Calculated properties

SrNiGe2(100) surface (Cmmm), slab thickness = 4.1 Å by PBEsol -> calculated bandgap energy 0.0 eV
Nb2W2Mo3(100) surface (C2/m), slab thickness = 14.9 Å by OFR2 -> work function Φ 3.9 eV
Mn6Ga5 (P6_3/mmc) by r2SCAN -> mean density of states in a window of roughly ±0.4 eV centred on EF 0.587 states/eV per atom, spin polarization near the Fermi level -43.39 %, maximum site-projected spin moment 3.637 μ_B
ordered Mg0.5Cd0.5S0.25Te0.75(010) surface (Cm), slab thickness = 11.1 Å by r2SCAN+D4 -> electron affinity χ 3.5 eV
ordered Cd0.2Hg0.8Se0.4Te0.6(100) surface (I-4m2), slab thickness = 9.0 Å by r2SCAN -> specific surface energy 0.2 J m⁻²
Ti2SbTe2 (R-3m), isolated sheet, 2 layers thick by r2SCAN+D3(BJ) -> work function Φ 4.8 eV
C14 Laves phase BaMg2, neutral v_{Mg} center (6-fold site), Ba-rich case, periodic cell with 36 atoms by LDA (remark: doubtful: it includes the strain energy of another functional's geometry) -> E_f 0.9 eV
tungsten diarsenide (C2/m), neutral W_{i} center, periodic cell with 36 atoms by HSE06 -> mean density of states in a window of roughly ±0.4 eV centred on EF 0.299 states/eV per atom